Within DD-RSH-CAM, a neutral P vacancy (next to 2 Al and 2 In) in monoclinic In<sub>2</sub>Al<sub>3</sub>P<sub>2</sub>As<sub>3</sub> (Cm) (30 atoms/cell) is found to have a max. atomic spin moment m<sub>s</sub> of 0.162 μB. monoclinic MgMn<sub>2</sub>Cl<sub>6</sub> (C2/m) was studied in HSE06 (remark: not the ground state), where its max. atomic spin moment m<sub>s</sub> equals 4.612 μB.